According to PET-MAD, on structures that it relaxed and DFT didn't, a (010) slab of orthorhombic perovskite CaIrO₃ (remark: on the O side of (010), O next to Ir, H to O) has a dissociative adsorption energy of H₂O with fragments on neighboring sites, relaxed and evaluated with a machine-learned potential of -1.56 eV.